Computed values

Formula; Symmetry; System; Theory; Cell volume per atom [A^3/atom]
Al6PAs2Sb3; No. 156; (0001) in-plane biaxial strain of +0.75%; PET-OMat-S (machine-learned potential); 27
Al3P2As; No. 119; -; PET-OMat-S (machine-learned potential); 22